Calculated properties

compound	space group	case	method	remark	result
OSG network (SiCOH) of composition Si₃₂C₁₆O₄₈H₃₂ whose bridging units are 25% CH₂	-	reaction Si-C + CH3OH → Si-OCH3 + H-C of one molecule with one Si-C bond, single typical site: bond length 1.88 Å, Si under attack with 2 O and 2 C neighbors, departing C with 2 H and 2 Si neighbors and angles to the bond of 107°, 108° and 118°	transition-state theory on r2SCAN+rVV10	not checked against measurements; the glass is a bond-switching model; no tunnelling or back reaction	common logarithm of the preexponential factor A in s⁻¹ (T = 25 °C, zero-point contribution included) 13.6; common logarithm of the rate constant in s⁻¹ at T = 400 °C, given a molecule neighboring the bond -6.0; base-10 logarithm of the per-bond reaction rate in s⁻¹ under equilibrium with the gas phase (p = 1 bar, T = 400 °C) -9.2; common logarithm of the preexponential factor A in s⁻¹ (T = 400 °C, zero-point contribution included) 12.4; common logarithm of the rate constant in s⁻¹ at T = 900 °C, given a molecule neighboring the bond 1.5; base-10 logarithm of the per-bond reaction rate in s⁻¹ under equilibrium with the gas phase (p = 1 bar, T = 900 °C) -3.2
(112) slab of tetragonal WSi₂ with one Pd atom substituted at the W site 5.1 Å below its Si-terminated surface	-	-	rev-vdW-DF2	-	h_Pd above the clean-surface top atomic plane -5.10 Å; off-site displacement of Pd 0.02 Å; d_min(Pd–Si) 2.63 Å; net Bader charge of Pd -0.59 e; Δr_max (host atoms) 0.13 Å
monoclinic ZrO₂	P2₁/c, monoclinic	fluorine-on-oxygen substitution neighboring a titanium-on-zirconium substitution, charge -1, spin 1, on the O site with 3 Zr at a mean 2.09 Å, about C1 symmetry, nucleus: Zr with 7 O at 2.09 to 2.27 Å, 3.28 Å from the atom with the most spin	PBEsol on HSE06 geometries	hardly checked against measurements for such a metal; the isotropic part is numerically unsure by about 3 MHz; the isotropic part lacks core polarization	isotropic hyperfine parameter a for zirconium-91 1.55 MHz
gaseous AsFCl2	-	name: dichlorofluoroarsine	binary-encounter-Bethe (BEB) theory on Hartree-Fock orbitals with an ωB97M-V threshold	this method missed its lab check	total electron-impact ionization cross section at the peak 9.78 Å²
hydroxylated α-Al₂O₃(11̄02) (4.1 terminal OH/nm², 4.1 bridging OH/nm²)	-	band of the symmetric Si-C stretch of CH3 bonded to Si (one mode per cell) at the reacting site after the step O-H* + SiMe3(NMe2) → O-SiMe3* + HNMe2, slab model with a cell area of 1.2 nm²	r2SCAN+rVV10	not checked against measurements; the product may have lower forms	surface-normal component of the infrared intensity per cell 1.6 km/mol
GaN(101̄0) with one OH on each top Ga and one H on each top N	-	recoil ejection of NH from the surface, T = 0 K, supercell area 0.99 nm², outward normal recoil of the whole NH species, with its N atom 2.22 Å deeper than the topmost atom and 3 N–Ga bonds to the surface	r2SCAN	not checked against measurements	energy cost of removing a neutral NH group with both fragment and surface held rigid 6.57 eV
w-AlN	-	hafnium-on-aluminum substitution neighboring a hafnium-on-aluminum substitution, charge-state-specific ground-state geometry	DD-r2SCAN	not checked against measurements	lowest principal value of the elastic dipole tensor for q = +1, E_F = E_VBM (positive = expansive) 21.1 eV; intermediate principal double-force moment of the defect (elastic dipole, positive = expansive), charge +1, Fermi level at the top of the valence band 24.1 eV; elastic dipole tensor, max. principal value (q = +1, E_F at VBM, > 0 for expansion) 25.6 eV
perovskite GdScO3	-	(111) film at -2% biaxial strain, space group P21/c, pseudocubic axes a ≤ b ≤ c, single domain at 0 K and fixed strain	PBEsol	not checked against measurements	minimum eigenvalue of the total (electronic + ionic) dielectric tensor 21.7; intermediate principal value of the static permittivity tensor 26.6; static dielectric constant κ along the highest-permittivity principal axis 28.1
TiSi₂	Fddd, orthorhombic	unsupported 0.87-nm-thick nanosheet with (111) faces, made, axes labelled so that a is shortest and c longest, 14-layer slab, both surfaces Si-terminated, cut plane 0.28 Å above the next Si layer, 4.4 H atoms/nm² in an ordered overlayer on the upper surface, T = 300 K, transport along [101̄]	r2SCAN	not checked against measurements; for the clean film: partly reconstructed from the ideal cut	ballistic conductance relative to the clean film along the same crystal direction 0.836
the reaction N2H4* → NH2NH* + H* on Ru(10-15) precovered with 5.9 C2H5 per nm²	-	1.35 nm² cell	harmonic transition-state theory on rev-vdW-DF2	this method missed its lab check on clean surfaces' barriers; the layer has a lower arrangement that the search missed; the barrier may be too high, as the path starts above the reactants' lowest state; the search may have missed a lower arrangement of the layer	log10(k_f/s⁻¹) at 200 °C 5.8; log10(k_f/s⁻¹) at 300 °C 6.9; log10(k_f/s⁻¹) at 400 °C 7.7
amorphous Ga-Zn oxide (Ga:Zn = 1:1)	-	O atom (bonded to 1 Ga and 2 Zn; 3.40 Å from the defect) (the higher in shift of 2 such) at an O vacancy holding one H (charge -1; as H on metal; the missing O was bonded to 1 Ga and 3 Zn; nearest metals Zn at 1.7 Å, Ga at 1.7 Å, Zn at 1.8 Å, Zn at 2.1 Å and Zn at 3.7 Å)	r2SCAN	not checked against measurements; a learned potential made the glass; it may ionize in a larger cell; metals trap two of the electrons; without the cell's charged background, about 0.2 eV higher per unit of positive charge; with the core hole its sign may differ	O 1s BE shift (initial state only) vs. mean O BE of the defect-free film -0.32 eV; initial-state oxygen 1s core-electron binding energy minus that of the same atom without the defect -0.25 eV
the aqueous cleavage of the Mo-O bond of MoO2(OH)-OMoO2OH (a cluster model of MoO3) by OH⁻	-	1 further explicit water, etchant at 1 mol/L, hydrolysis	ωB97M-V/C-PCM//B3LYP-D4	this method missed its lab check; the change with temperature is unreliable; the metal has fewer neighbors than in many solids, so may react far more easily than its film; the metal may hold too few waters; with so few waters the barrier may be far off; ωB97M-V's barriers on metals are below measured ones; forms with a further bridge, which can be much lower, were left out	lg(k/s⁻¹) per bond from Eyring theory at 80 °C and c(etchant) = 1 mol/L 12.9
a-SiO₂ with an areal fluorine density of 4.1×10¹⁴ cm⁻²	-	etch step (*O)SiF3 + F(g) → *O• + SiF4(g) (F• breaking the last Si-O back bond, from the Si side; once the site has reacted with 2 HF), Si site with initial d(Si–F) = 1.56, 1.57, 1.57 Å and d(Si–O) = 1.60 Å, 1.45 nm² supercell	HSE06-D3(BJ)//r2SCAN+rVV10 with a CCSD(T) cluster correction	this method missed its lab check on barriers; no saddle was found; one patch of a glass that a learned potential made; one site of one small amorphous model; semilocal DFT tends to lower or remove radicals' barriers; the surface is metastable, as it has a lower form	largest cumulative energy rise from any state to a later one on the reaction and desorption pathway 0.42 eV
Si(110) with every atop Si site capped by one H atom	-	ordered monolayer of the alkyne C14H26 (Si-H* + R-C≡CH → Si-CH=CHR*, R = dodecyl), 2-molecule cell, 3.19 molecules/nm²	r2SCAN+rVV10 on rev-vdW-DF2 geometries	not checked against measurements	energy change per molecule on reaction of the gas with the uncoated surface (negative if energy is released) -3.05 eV
bare β-Ga2O3(010)	-	ordered monolayer of the phosphonic acid C6H7O3P (R-PO(OH)2 → RPO3H* + H*, R = phenyl, H* on a surface anion), 2.91 molecules per nm², 2 per cell	r2SCAN+rVV10 on rev-vdW-DF2 geometries	this kind of calculation missed its lab check; such changes were mostly too negative; protons moved, so the layer isn't quite the equation's product; includes a rearrangement of the surface	ΔWF upon coating (vacuum-level offset, band bending not included) -1.09 eV
hydroxylated monoclinic HfO2(001), with 7.6 bridging OH per nm², then modified (added HCl: 7.6 per nm²)	-	recoil ejection of HCl from the surface, outward-normal kick to the whole HCl, not covalently bound to the surface, Cl topmost, 1.06 nm² surface cell at 0 K	PBEsol on r2SCAN geometries	not checked against measurements	energy cost of removing a neutral HCl group with both fragment and surface held rigid 0.43 eV
B1 MgO	-	aluminum-on-magnesium substitution neighboring a titanium-on-magnesium substitution, charge 0, spin 3/2, about C2v symmetry, nucleus: O with 5 Mg at 2.00 to 2.10 Å and 1 Ti at 2.23 Å, 2.23 Å from the atom with the most spin, mean of 2 alike, the higher in isotropic coupling's size of 2 such	PBEsol on HSE06 geometries	not a gapped ground state in this method	¹⁷O Fermi contact term -6.88 MHz; ¹⁷O anisotropic HFCC A_aniso (A∥ = A_iso + 2A_aniso) 1.19 MHz; ¹⁷O quadrupole coupling constant 0.08 MHz; integrated spin magnetization in the atom's Voronoi volume 0.063 electrons
an N vacancy near the interface of SiO2 on Si3N4 (model 2)	-	0.0 Å into the amorphous Si3N4 from interface 1	HISS	one site in one model; a metastable level in HSE06; the glass itself may hold the carrier; the defect moves or rebonds away from this site; its rebonding leaves an atom further out short of a bond; the same calculation in HSE06 missed its lab check	(+2/+1) charge transition level above the a-Si₃N₄ VBM 0.77 eV
solid C14H29BN2 (SMILES C#CB(N(C(C)C)C(C)C)N(C(C)C)C(C)C)	-	molecular crystal, space group Pbca, 8 formula units per primitive cell	r2SCAN-D4//rev-vdW-DF2	the same calculation in rev-vdW-DF2 missed its lab check on differences between like compounds	sublimation energy at 0 K without ZPE 89.7 kJ mol⁻¹; subl. enthalpy (298 K, ΔE_static − 2RT approximation) 84.8 kJ mol⁻¹; van der Waals (D4) contribution to the static-lattice sublimation energy 61.4 kJ mol⁻¹
bare θ-TaN(0001), Ta termination	-	ordered monolayer of the phosphonic acid C6H7O3P (R-PO(OH)2 → RPO3H* + ½ H2, R = phenyl), 1-molecule cell, 3.36 molecules/nm²	optB88-vdW on rev-vdW-DF2 geometries	not checked against measurements; noisy by about 0.05 eV	bare-surface work function Φ_0 5.26 eV
anatase TiO2	I41/amd	Al on Ti's site, net spin 2 μB at charge +1 and 1 μB at charge 0	HSE06	the same atoms are lower as another defect; the host also self-traps holes; such energies were too low in their lab check	vertical optical ionization energy, hole to the valence band, initial charge state +1 2.02 eV
short-circuited TiN(111)/wz-AlN(0001)/TiN(111) heterostructure with each electrode terminated by its Ti plane	-	8 cation planes thick, rock-salt TiN strained to fit the film, abrupt single-domain model, with 1 N added for each outermost cation at its top interface, at the top electrode	LDA on r2SCAN+rVV10 geometries	the same calculation in r2SCAN+rVV10 missed its lab check; an electrode reconstructed; includes any change in the interface's bonding	change in electron barrier height on polarisation reversal (pointing away from the electrode minus towards it) 0.65 eV
dissociation of adsorbed SiF₃CH₃ into adsorbed CH₃ and SiF₃ on Ni/Si-terminated NiSi(010) (lattice parameters b < a < c)	-	-	harmonic transition-state theory on rev-vdW-DF2	this method missed its lab check on barriers; only an estimate, as no saddle converged	log10(k_f/s⁻¹) at 200 °C 1.2; log10(k_f/s⁻¹) at 300 °C 2.9; log10(k_f/s⁻¹) at 400 °C 4.1; log10 k_b (s⁻¹ per site, unit coverages) at 300 °C -1.8; log10 γ at 300 °C, γ = reaction probability per gas-surface collision -10.5
amorphous In-Zn-O with In:Zn = 1:5	-	Zn atom (neighbours O at 1.95, 1.96 and 2.03 Å; H at 1.68 Å; nearest metal Zn at 2.98 Å; 1.68 Å from the defect) at an O vacancy holding one H (charge +1; as H on metal; the missing O was bonded to 2 In and 2 Zn; nearest metals Zn at 1.9 Å, In at 2.2 Å, In at 2.4 Å, Zn at 2.7 Å and Zn at 3.6 Å)	LAK ΔSCF on r2SCAN geometries	not checked against measurements; a learned potential made the glass; without the cell's charged background, about 0.2 eV higher per unit of positive charge	ΔBE(Zn 2p) relative to the Zn mean in the defect-free film 0.10 eV
hexagonal La₂O₃(0001) hydroxylated to 10.0 OH groups per nm²	-	band of the O-H stretch of weakly hydrogen-bonded OH bonded to Hf and two La (one mode per cell) at the reacting site before the step O-H* + O-HfCl3* → (O)2HfCl2* + HCl (earlier: HfCl4 binds at O-H and loses Cl as HCl), slab model with a cell area of 1.2 nm²	PBEsol	one of several forms of this termination	average length of the bonds undergoing the stretching vibration 0.982 Å
cation-codoped polar orthorhombic HfO₂ containing Ba (3.12% of cation sites) and Mo (3.12% of cation sites)	-	mechanically free, single SQS configuration Hf₃₀BaMoO₆₄, uniform polarization flip, spacer layers turn polar and polar layers turn into spacers	r2SCAN	the same calculation in r2SCAN+rVV10 missed its lab check; real films switch at far lower fields	forward intrinsic coercive field (maximum-slope estimate from the switching path) 22.9 MV/cm; intrinsic coercive field from max. dE/dP along the path, backward switching 8.7 MV/cm
MoF₄(SH)⁺ formation from gas-phase MoF₅(SH) (e⁻ + MoF₅(SH) → MoF₄(SH)⁺ + F + 2e⁻)	-	-	CCSD(T)//ωB97X-D3(BJ)	not checked against measurements; some of this molecule's thresholds have a large triples correction	0 K thermochemical threshold energy 12.70 eV
N vacancy with added H near the interface of Si₃N₄ on the polar faces of GaN	-	interface 2 between GaN (N face, (0001̄)) and amorphous Si₃N₄, 1.4 Å into the Si₃N₄	HISS	one site in one model; shallow levels aren't counted; the passivant doesn't stay bonded at the defect; its depth differs with its charge	thermodynamically stable charge state for E_F at the GaN valence band maximum 2 e; stable charge state at the CBM of GaN 0.00 e
reaction AlCpCl2* → AlCl2* + (Cp)* on Al-terminated Ni2Al3(10-11)	-	-	rev-vdW-DF2	this method missed its lab check	activation energy (E_a) relative to the adsorbed reactant state 0.30 eV; E_TS relative to the gas-phase reactant -2.16 eV
V_Ge center in the near-interface region of SiO₂-on-Si₀.₅Ge₀.₅(001) with Si₀.₅Ge₀.₅ strained in plane to Si	-	3.3 Å into Si₀.₅Ge₀.₅ from interface 2, local environment 2 Ge + 2 Si	r2SCAN	one site in one model; a nearby site is lower; a lower state of another sort isn't counted; includes a wider rearrangement of the stack; its rebonding leaves an atom further out short of a bond; not converged with the cell's size; the same calculation in HSE06 missed its lab check	effective U for charge state -1 1.22 eV
vapor-phase oxidative addition (OA) step Ru(CO)₃ + HBr → RuHBr(CO)₃	-	-	r2SCAN-D4//ωB97X-D3(BJ)	the same calculation in ωB97M-V missed its lab check on transition metals' reaction enthalpies	ΔH of reaction at 298 K -226.2 kJ mol⁻¹
amorphous In-Zn oxide (In:Zn = 1:2)	-	O atom (neighbours Zn at 1.86 Å (which has 4 O), Zn at 1.98 Å (3 O), In at 2.07 Å (5 O); 2.67 Å from the defect) at interstitial H (charge -1; as H on metal; nearest metals Zn at 1.6 Å, In at 2.2 Å, Zn at 2.4 Å, Zn at 3.1 Å and In at 3.3 Å)	r2SCAN ΔSCF	not checked against measurements; a learned potential made the glass; usually not the lowest form at this charge; without the cell's charged background, about 0.2 eV higher per unit of positive charge	ΔBE(O 1s) relative to the O mean in the defect-free film -0.54 eV